First-principles data

Within MS1, Y6Ga2O (Fm-3m) is found to have a calculated energy band gap of 0.00 eV.

Within HSE06, Al2InGaTeSeS2 (Pm) is found to have a calculated energy band gap of 2.25 eV.

Within HSEsol, Ga substituting for Si in Cu7Si (Fm-3m) (1 in 4) is found to have an electronic DOS in a window of about ±0.4 eV centered on the Fermi energy of 0.199 states/eV per atom.

Cu3Au-type AuAg3 was studied in OFR2, where its electronic DOS in a window of about ±0.4 eV centered on the Fermi energy equals 0.273 states/eV per atom.